titanium (P6$_3$/mmc), freestanding 3.01-nm-thick (0001)-oriented thin film, 13-layer slab by r2SCAN meta-GGA (remark: magnetic here, unlike the bulk, perhaps spuriously; functionals differ widely on its moments) => highest atom-resolved magnetic moment 0.91 Bohr magnetons, lowest site magnetic moment (largest moment taken as positive) -0.27 Bohr magnetons, signed sum of atomic magnetic moments in the 13-atom cell 1.38 Bohr magnetons